Al2MoO6 (space group #136) (calculated at 300 K) was studied in DFT (r2SCAN), where its frequency at 50% cumulative lattice thermal conductivity for 100 nm grains equals 134 cm⁻¹ and its frequency at 90% cumulative lattice thermal conductivity for 100 nm grains equals 337 cm⁻¹.